First-principles data

According to DFT-r2SCAN, intermetallic Cu17Au5Tl2 (No. 139) has a volume of 14.5 Å³/atom.